First-principles data

## substrate-free Hf$_{0.5}$Zr$_{0.5}$O$_{2}$ film with a thickness of 6 cation layers, cut parallel to the (001) plane of the polar Pca21 crystal, polar axis c, Hf and Zr in alternate planes, with 1 × (O added as a peroxide) on each face per 26 Å² cell, faces named by its polarization as cut
r²SCAN on r²SCAN+rVV10 geometries results
remark: not checked against measurements; the film left that phase as it relaxed, and what it became depends on the search
excess energy per surface area (mean of both faces, relative to the crystal and free O2 at 0 K): 1.559 J/m²
energy relative to the bulk monoclinic (P21/c) phase and free O2 at 0 K: 484.1 meV per cation
vacuum level at the polarization's positive face minus that at its negative face: 0.00 eV